Computed values

pure-silica chabazite (SiO2) in R-3m, #166 by DFT-r2SCAN => decomposition energy (negative if stable) 21 meV/atom
monoclinic NaFe2F6 in P2, #3 by r2SCAN+U => decomposition energy (negative if stable) 44 meV/atom
triclinic PbS2O7 in P-1, #2 by r2SCAN+rVV10 => decomposition energy (negative if stable) -3 meV/atom
tetragonal Sr2TiReO6 in I4/m, #87 by DFT-r2SCAN => decomposition energy (negative if stable) 16 meV/atom
trigonal Zr2Al3C4 in P3m1, #156 by DFT-r2SCAN => decomposition energy (negative if stable) 35 meV/atom
hexagonal CsFeSiO4 in P6_3, #173 by DFT-PBE => decomposition energy (negative if stable) -21 meV/atom
orthorhombic RbBe2CN3 in Cmcm, #63 by r2SCAN+rVV10 => decomposition energy (negative if stable) 18 meV/atom
orthorhombic VO2 in Pca2_1, #29 by r2SCAN+U => decomposition energy (negative if stable) -15 meV/atom